Simulation summary

| compound | space group | case | theory | remark | result | lab value |
|---|---|---|---|---|---|---|
| Ge<sub>5</sub>N<sub>8</sub>Si | Pm, monoclinic | neutral vacant Ge site (site 1 of 5), 28-atom cell, μ<sub>i</sub> = μ<sub>i</sub>(pure element) | DFT (LDA) | doubtful: it includes the strain energy of another functional's geometry | E<sub>form</sub> 9.90 eV | - |
| rutile NiF2 | P42/mnm | S substituting for F, under -0.8% of biaxial strain in the (001) plane, 1 in 16 | PBE0 | - | calculated maximum gap around the Fermi energy 2.743 eV; calculated HOMO-LUMO gap 2.743 eV; total magnetic moment per cell 1 μ_B; maximum spin magnetic moment on a single atom 1.752 μ_B | undoped NiF2 (P42/mnm): band gap 9.0 eV |
| SnSi4Ge5 | I-4m2 | neutral F interstitial, 30-atom cell | DFT (r2SCAN) | - | calculated maximum gap around the Fermi energy 0.238 eV; calculated HOMO-LUMO gap 0.000 eV | - |
| Cd<sub>3</sub>Te<sub>4</sub>Zn | P-43m, cubic | - | MACE-MPA-0 (machine-learned potential) | - | volume 34.9 Å3/atom | - |
| Cd<sub>2</sub>HgSeTe<sub>2</sub>(11-20) slab | P3m1, trigonal | d<sub>slab</sub> = 6.7 Å | DFT-PBEsol | - | ionisation energy 5.22 eV | - |
| zinc-blende AlP | F-43m, cubic | Al-site Zn, 1 of 16 replaced | PET-OMAD-S+D3(BJ) (machine-learned potential) | - | substitution energy 1.31 eV | - |
| Ge<sub>3</sub>Si(11-20) slab | P3m1, trigonal | slab thickness 9.9 Å, H-passivated | DFT (LDA) | - | ionisation energy 4.27 eV | - |
| GeSi7 | Pm | P substituting for Si (site 4 of 7), 3.57% P | DFT (r2SCAN) | - | a 6.330 Å; b 3.869 Å; cell length c 6.622 Å; mean dopant–neighbour distance over the 4 closest atoms 2.345 Å; relative variation of the volume per atom -0.597 % | - |
| Al<sub>2</sub>As<sub>2</sub>LaRb | Pm, monoclinic | As-site Pb (3-fold site), 1 of 8 replaced | DFT-PBE | - | substitution energy 1.45 eV | - |
| beta-GaSe | - | two-dimensional crystal, 3L | PBE+D3(BJ) | - | conduction band minimum below the vacuum level 4.02 eV | GaSe (phase not stated): electron affinity 3.35 eV |
| Cs<sub>2</sub>FI(100) slab | P4/mbm, tetragonal | d<sub>slab</sub> = 17.4 Å | hybrid DFT (HSE06) | - | calculated bandgap 3.16 eV | - |
| Cu<sub>5</sub>Pd(100) slab | C2/m, monoclinic | d<sub>slab</sub> = 19.0 Å | DFT-PBE | - | electronic density of states near the Fermi level (within about 0.2 eV) 0.358 states/eV per atom | - |